Computed values

At the HISS level, an O vacancy with added 2 F near the interface of SiO2 on Si0.5Ge0.5(001) strained to Si (within Si₀.₅Ge₀.₅, 0.3 Å from interface no. 1) (remark: one site in one model; one charge is only metastable; the same calculation in HSE06 missed its lab check) shows a transition level above valence band of Si0.5Ge0.5 (+2/+1) of -0.14 eV, a transition level above valence band of Si0.5Ge0.5 (+2/0) of -0.81 eV and a transition level above valence band of Si0.5Ge0.5 (+1/0) of -1.49 eV.

At the r²SCAN level, an O atom (bonded to 3 Ga; 3.00 Å from the defect) at an O vacancy holding one H (charge +1; as H on metal; the missing O was bonded to 3 Ga; nearest metals Ga at 1.7 Å, Ga at 1.8 Å, Ga at 2.6 Å, Ga at 3.3 Å and Ga at 3.4 Å) in amorphous Ga-Zn oxide (Ga:Zn = 5:1) (remark: not checked against measurements; a learned potential made the glass; includes a lasting rearrangement of the glass; without the cell's charged background, about 0.2 eV higher per unit of positive charge; with the core hole its sign may differ) shows an initial-state O 1s binding-energy shift (relative to its element's mean in the defect-free film) of 0.46 eV and an initial-state O 1s binding-energy shift (relative to the same atom without the defect) of -0.05 eV.

According to r2SCAN+rVV10, a 4-atom Mg cluster on Al(111) (lowest form found, unreacted with the surface) (remark: this method missed its lab check) has a binding energy per atom against isolated adatoms (positive if bound) of 0.30 eV, an energy per atom relative to the bulk metal of 0.28 eV, a binding energy per atom against free atoms (positive if bound) of 1.53 eV and an energy to split into adsorbed clusters of 2 and 2 atoms of 0.66 eV.

According to RPBE on rescaled r2SCAN geometries, a free-standing 0.82 nm diameter [001] nanowire of HfSi2 [Cmcm] (12 atoms per repeat, as Hf4Si8, in a competing nonmagnetic state) (remark: functionals differ widely on its moments) has a relative energy per 12-atom cell (above its spin state with moments of up to 0.31 μB that sum to 0.32 μB) of 0.018 eV.

According to DD-RSH-CAM, the Liᵢ defect in ScAl₇N₈ [Cm, #8] (alloy with an ordered atomic arrangement) (remark: a lower state may be missing; the carriers may be the host's own; this method missed its lab check on levels) has a zero phonon line (hole capture at charge 0) of 5.69 eV, a relaxation energy (hole capture at charge 0) of 1.11 eV, a mean phonon energy (hole capture at charge 0) of 74 meV, a lower bound on the Huang Rhys factor (hole capture at charge 0) of 14.9, a classical barrier to nonradiative capture (hole capture at charge 0) of 4.74 eV and an emission peak if radiative (hole capture at charge 0) of 4.58 eV.

According to HSE, the Ru_{Al} defect in Ga₃AlP₄ [P4̄3m, #215] (alloy with an ordered atomic arrangement) has an emission width at 300 K (electron capture at charge +1) of 0.27 eV.

At the PBEsol on HSE06 geometries level, the C_{N}-Mg_{B} associate in boron nitride [F4̄3m, #216] (charge -1, spin 1/2, about C3v symmetry, nucleus: Mg with 3 N at 1.83 Å and 1 C at 1.88 Å, part of the defect, 1.88 Å from the atom with the most spin) (remark: the isotropic part lacks core polarization) shows an isotropic ²⁵Mg hyperfine coupling a of -29.6 MHz and an axial ²⁵Mg hyperfine coupling b (A∥ = a + 2b) of -6.68 MHz.

According to r2SCAN-D4/SMD//B3LYP-D4 with 12 explicit outer waters, the reaction [Ge(OH)₄] + C₆H₆O ⇌ [Ge(C₆H₅O)(OH)₃(H₂O)] in aqueous solution (ligand, in any protonation state: phenolate) (remark: not checked against measurements, and ωB97M-V/SMD's mean absolute error on binding constants is 2.5 log units) has a log10 of the equilibrium constant at 25 °C of -3.0.

According to PBEsol (partly with r2SCAN force constants) + T-matrix and Boltzmann transport, a substitutional vanadium impurity at the Ga site in monoclinic gallium(III) oxide (octahedral Ga site, +2 charge state, free-carrier scattering neglected, defect concentration 1×10²⁰ cm⁻³) (remark: the same calculation in r2SCAN missed its lab check on dopants that give free carriers; the change in the bonds probably reaches beyond the atoms calculated) has a mean phonon-defect scattering rate from the mass change alone (1.5 THz) of 0.035 ns⁻¹, a mean phonon-defect scattering rate from the mass change alone (2 THz) of 0.13 ns⁻¹, a mean phonon-defect scattering rate from the mass change alone (3 THz) of 0.56 ns⁻¹, a mean phonon-defect scattering rate from the mass change alone (4 THz) of 4.5 ns⁻¹ and a mean phonon-defect scattering rate from the mass change alone (6 THz) of 7.0 ns⁻¹.

According to HSE06-D3(BJ)//r2SCAN+rVV10, the etch step (*GeCl)(*Si)2SiCl + H(g) → (*Si)2SiHCl + *GeCl• (H• breaking the Si-Ge dimer bond, from the Si side) on Si₀.₅Ge₀.₅(100)-(2×1), with one Cl on each dimer atom (site Si initially bonded to Cl (2.05 Å), Si (2.35 Å), Si (2.36 Å) and Ge (2.47 Å), 1.22 nm² cell) (remark: not checked against measurements; one random arrangement of the alloy) has a reaction energy (from the separated reactants to the product) of -1.44 eV.

According to ωB97M-V/C-PCM//B3LYP-D4, the aqueous oxidation of the Si-As bond of SiH2(OH)-AsH2 (a cluster model of arsenic-doped silicon) by ClO⁻ (extra explicit H2O: 3, etchant: 1 mol/L, mechanism: one-step oxidation) (remark: this method missed its lab check) has a Gibbs energy of the reactant complex relative to the separated reactants (25 °C) of 16.2 kJ/mol, a Gibbs energy of the transition state relative to the separated reactants (Si-O forms, As-O forms, Si-As breaks and O-Cl breaks, 25 °C) of 34.2 kJ/mol and a Gibbs energy of the product complex relative to the separated reactants (25 °C) of -350.7 kJ/mol.

According to HSE06 on r2SCAN geometries, a Zn atom (bonded to 5 O at 1.96 to 2.47 Å) in amorphous In-Ga-Zn-O (In:Ga:Zn = 3:2:1) (undefected host, quenched structure no. 4) (remark: such values missed their lab check; a learned potential made the glass) has a quadrupole coupling C_Q of ⁶⁷Zn of 12.7 MHz.